We ran hybrid DFT (HSE06) on the (100) face of GaAl₄P₂As₃ [Imm2] (thickness t = 4.0 Å) and found that its mean NN distance is 2.335 angstrom, its z_max − z_min of the slab's atomic positions is 3.111 angstrom and its minimum nearest-neighbour distance is 2.281 angstrom.
When the (010) surface of CsKPt2O4 [Amm2] (7.6 Å film) is calculated with DFT (r2SCAN), the mean NN distance is 2.165 angstrom, the z_max − z_min of the slab's atomic positions is 5.112 angstrom and the minimum nearest-neighbour distance is 1.952 angstrom.
We ran DFT (r2SCAN) on the (100) face of Y₅CS₅ [C2/m] (thickness t = 11.5 Å) and found that its mean NN distance is 2.598 angstrom, its z_max − z_min of the slab's atomic positions is 9.982 angstrom and its minimum nearest-neighbour distance is 2.380 angstrom.
When a film with its surfaces parallel to the (100) planes of Zr₂Ge (t ≈ 8 Å, outermost Ge atoms replaced with Sn) is calculated with DFT (PBEsol), the mean NN distance is 2.811 angstrom, the geometric thickness (center to center of the outermost atoms) is 7.019 angstrom and the nearest-neighbour distance from a substitution site to the rest of the slab is 2.921 angstrom.
When the (010) face of FeCo₆Ni₂ [Immm] (thickness t = 11.0 Å) is calculated with DFT (r2SCAN), the mean NN distance is 2.379 angstrom, the z_max − z_min of the slab's atomic positions is 9.527 angstrom and the minimum nearest-neighbour distance is 2.309 angstrom.
We ran DFT (r2SCAN) on the (110) face of MgZrPtPd [F4̄3m] (thickness t = 6.9 Å) and found that its mean NN distance is 2.731 angstrom, its z_max − z_min of the slab's atomic positions is 4.953 angstrom and its minimum nearest-neighbour distance is 2.658 angstrom.
We ran DFT (r2SCAN) on the (110) face of Sc₅Pd₄Au [P4/mmm] (thickness t = 9.2 Å) and found that its mean NN distance is 2.757 angstrom, its z_max − z_min of the slab's atomic positions is 7.144 angstrom and its minimum nearest-neighbour distance is 2.671 angstrom.
We ran DFT (r2SCAN) on the (100) surface of HfWO4 [P4/nmm] (5.3 Å film) and found that its mean NN distance is 2.052 angstrom, its z_max − z_min of the slab's atomic positions is 3.738 angstrom and its minimum nearest-neighbour distance is 2.005 angstrom.